CaSbSe2I (C2/m, monoclinic); DD-r²SCANH with spin-orbit coupling; excess of the least direct gap over the band gap by DD-r2SCANH 0.04 eV